Compound; Symmetry; System; Method; Lowest optical phonon at the zone centre (negative if imaginary) [cm⁻¹]
CrNbO4; No. 65; -; MACE-MPA-0 (machine-learned potential); -82.84
cubic Sc2O3; Ia-3; -; DFT (PBEsol); 158.8
TlGaS2; -; freestanding sheet; PET-OMAD-S (machine-learned potential); 45.74
Cd2SeTe; P3m1; +2.25% biaxial strain in the (0001) plane, other dimensions held; bond-order (force field); 55.97
TiWO5; I4mm; -; PET-OMat-S (machine-learned potential); -177.7
ZnPbPSb; No. 25; -; DFT (PBE); -78.52
TaSiAs; P4/nmm; -; PET-OMAD-S (machine-learned potential); 103.5
ordered Cd1.5Mg1.5P2; No. 111; -; PET-OMat-S (machine-learned potential); -68.84